DFT results

* B1 titanium monocarbide, DFT-r2SCAN optimised crystal structure: r²SCAN ρ₀λ product (constant mean free path approximation) 23.3 ×10⁻¹⁶ Ω m²
* NbNiSi (space group Pnma), r2SCAN-optimized geometry with lattice parameters b < a < c: r²SCAN with spin–orbit coupling (ρ₀λ)_a, constant mean free path 13.7 ×10⁻¹⁶ Ω m², product of bulk resistivity and electron mean free path for current along b, with constant mean free path 25.1 ×10⁻¹⁶ Ω m², c-axis ρ₀λ figure of merit in the constant-mean-free-path approximation 19.1 ×10⁻¹⁶ Ω m², resistivity scaling figure of merit ρλ (constant-λ approximation, from orientation-averaged σ) 18.2 ×10⁻¹⁶ Ω m²
* SrPdIn₂ (space group Cmcm), r2SCAN-optimized geometry with lattice parameters a < c < b: HSE (ρ₀λ)_a, constant mean free path 20.2 ×10⁻¹⁶ Ω m², product of bulk resistivity and electron mean free path for current along b, with constant mean free path 21.9 ×10⁻¹⁶ Ω m², c-axis ρ₀λ figure of merit in the constant-mean-free-path approximation 14.9 ×10⁻¹⁶ Ω m², resistivity scaling figure of merit ρλ (constant-λ approximation, from orientation-averaged σ) 18.5 ×10⁻¹⁶ Ω m²
* HfMoGe (space group Pnma), r2SCAN-optimized geometry with lattice parameters b < a < c: r²SCAN with spin–orbit coupling (ρ₀λ)_a, constant mean free path 23.5 ×10⁻¹⁶ Ω m², product of bulk resistivity and electron mean free path for current along b, with constant mean free path 29.3 ×10⁻¹⁶ Ω m², c-axis ρ₀λ figure of merit in the constant-mean-free-path approximation 23.4 ×10⁻¹⁶ Ω m², resistivity scaling figure of merit ρλ (constant-λ approximation, from orientation-averaged σ) 25.1 ×10⁻¹⁶ Ω m²
* LaMgSi2 (space group I41/amd), r2SCAN structure: r²SCAN with spin–orbit coupling (ρ₀λ)_a, constant mean free path 27.3 ×10⁻¹⁶ Ω m², c-axis ρ₀λ figure of merit in the constant-mean-free-path approximation 58.1 ×10⁻¹⁶ Ω m², resistivity scaling figure of merit ρλ (constant-λ approximation, from orientation-averaged σ) 33.2 ×10⁻¹⁶ Ω m²
* Hf₄CuP (space group P4/mcc), DFT-r2SCAN optimised crystal structure: r²SCAN with spin–orbit coupling (ρ₀λ)_a, constant mean free path 21.0 ×10⁻¹⁶ Ω m², c-axis ρ₀λ figure of merit in the constant-mean-free-path approximation 14.2 ×10⁻¹⁶ Ω m², resistivity scaling figure of merit ρλ (constant-λ approximation, from orientation-averaged σ) 18.1 ×10⁻¹⁶ Ω m²
* LaAg₂In (space group Fm3̄m), DFT-r2SCAN optimised crystal structure: r²SCAN (remark: the lattice has imaginary phonons at 295 K in one or more functionals) ρ₀λ product (constant mean free path approximation) 19.0 ×10⁻¹⁶ Ω m²
* SrTl (space group Pm3̄m), DFT-r2SCAN optimised crystal structure: HSE ρ₀λ product (constant mean free path approximation) 13.4 ×10⁻¹⁶ Ω m²
* pyrite-type palladium diantimonide, DFT-r2SCAN optimised crystal structure: r²SCAN ρ₀λ product (constant mean free path approximation) 30.6 ×10⁻¹⁶ Ω m²
* La₃Ga₄Cl (space group I4/mcm), DFT-r2SCAN optimised crystal structure: r²SCAN (ρ₀λ)_a, constant mean free path 39.4 ×10⁻¹⁶ Ω m², c-axis ρ₀λ figure of merit in the constant-mean-free-path approximation 28.1 ×10⁻¹⁶ Ω m², resistivity scaling figure of merit ρλ (constant-λ approximation, from orientation-averaged σ) 34.8 ×10⁻¹⁶ Ω m²
* RbCu₄Se₃ (space group P4/mmm), DFT-r2SCAN optimised crystal structure: r²SCAN with spin–orbit coupling (ρ₀λ)_a, constant mean free path 24.4 ×10⁻¹⁶ Ω m², c-axis ρ₀λ figure of merit in the constant-mean-free-path approximation 140 ×10⁻¹⁶ Ω m², resistivity scaling figure of merit ρλ (constant-λ approximation, from orientation-averaged σ) 33.6 ×10⁻¹⁶ Ω m²
* CaCu5-type SrPt₅, DFT-r2SCAN optimised crystal structure: GGA-PBEsol (ρ₀λ)_a, constant mean free path 15.0 ×10⁻¹⁶ Ω m², c-axis ρ₀λ figure of merit in the constant-mean-free-path approximation 9.47 ×10⁻¹⁶ Ω m², resistivity scaling figure of merit ρλ (constant-λ approximation, from orientation-averaged σ) 12.5 ×10⁻¹⁶ Ω m²